Simulation summary

BaSr2Ca3 [P4/mmm], -1% biaxial strain in the (100) plane | r2SCAN meta-GGA | c: 13.43 Å | crystal density: 2.344 g/cc | average nearest-neighbor distance: 4.032 Å | shortest bond length from Sr to its first coordination sphere: 4.009 Å | longest Sr bond length in the first coordination shell: 4.850 Å | perpendicular strain ε⊥ along the (100) normal: 1.965 %
As4BeCdGe2 [I-4, tetragonal] | GGA-PBEsol | mean atomic volume: 22.3 Å3/atom